DFT results

| compound | space group | method | result |
|---|---|---|---|
| NaCmF4 | No. 143 | r2SCAN | mean atoms-in-molecules (AIM) basin volume for Na 8.5 Å3; average QTAIM atomic volume of Cm 15.7 Å3; mean atoms-in-molecules (AIM) basin volume for F 13.6 Å3 |
| BaPdPt | No. 74 | r2SCAN | mean atoms-in-molecules (AIM) basin volume for Ba 22.3 Å3; mean atoms-in-molecules (AIM) basin volume for Pd 19.5 Å3; mean atoms-in-molecules (AIM) basin volume for Pt 22.3 Å3 |
| Pd12Cu6Ga | No. 148 | r2SCAN | mean atoms-in-molecules (AIM) basin volume for Pd 15.3 Å3; mean atoms-in-molecules (AIM) basin volume for Cu 11.4 Å3; mean atoms-in-molecules (AIM) basin volume for Ga 11.5 Å3 |
| SrAu3Sb2 | No. 2 | r²SCAN+rVV10 | mean atoms-in-molecules (AIM) basin volume for Sr 19.4 Å3; mean atoms-in-molecules (AIM) basin volume for Au 24.1 Å3; mean atoms-in-molecules (AIM) basin volume for Sb 26.4 Å3 |
| Y2Cu2Sb | No. 127 | r2SCAN | mean atoms-in-molecules (AIM) basin volume for Y 16.3 Å3; mean atoms-in-molecules (AIM) basin volume for Cu 20.3 Å3; mean atoms-in-molecules (AIM) basin volume for Sb 32.2 Å3 |
| Th(C2O4)2·4H2O | C2/c | r²SCAN+rVV10 | mean atoms-in-molecules (AIM) basin volume for Th 16.5 Å3; mean atoms-in-molecules (AIM) basin volume for H 1.8 Å3; mean atoms-in-molecules (AIM) basin volume for C 5.3 Å3; mean atoms-in-molecules (AIM) basin volume for O 16.3 Å3 |
| CsNiIrBr6 | P312 | r²SCAN+U+rVV10 | mean atoms-in-molecules (AIM) basin volume for Cs 39.3 Å3; mean atoms-in-molecules (AIM) basin volume for Ni 11.1 Å3; mean atoms-in-molecules (AIM) basin volume for Ir 16.3 Å3; mean atoms-in-molecules (AIM) basin volume for Br 33.4 Å3 |
| SrCaPb | No. 62 | r2SCAN | mean atoms-in-molecules (AIM) basin volume for Sr 24.3 Å3; mean atoms-in-molecules (AIM) basin volume for Ca 17.4 Å3; mean atoms-in-molecules (AIM) basin volume for Pb 65.5 Å3 |
| Li3Co(CO3)(PO4) | No. 11 | r²SCAN+U | mean atoms-in-molecules (AIM) basin volume for Li 3.4 Å3; mean atoms-in-molecules (AIM) basin volume for Co 9.5 Å3; mean atoms-in-molecules (AIM) basin volume for C 3.3 Å3; mean atoms-in-molecules (AIM) basin volume for P 2.7 Å3; mean atoms-in-molecules (AIM) basin volume for O 15.0 Å3 |
| La8Pd5Pt | No. 82 | r2SCAN | mean atoms-in-molecules (AIM) basin volume for La 24.5 Å3; mean atoms-in-molecules (AIM) basin volume for Pd 31.6 Å3; mean atoms-in-molecules (AIM) basin volume for Pt 33.4 Å3 |
| Y2ZrIr3 | No. 164 | r2SCAN | mean atoms-in-molecules (AIM) basin volume for Y 13.4 Å3; mean atoms-in-molecules (AIM) basin volume for Zr 13.2 Å3; mean atoms-in-molecules (AIM) basin volume for Ir 25.2 Å3 |
| La2YGaO | No. 123 | r2SCAN | mean atoms-in-molecules (AIM) basin volume for La 25.2 Å3; mean atoms-in-molecules (AIM) basin volume for Y 19.6 Å3; mean atoms-in-molecules (AIM) basin volume for Ga 36.7 Å3; mean atoms-in-molecules (AIM) basin volume for O 12.2 Å3 |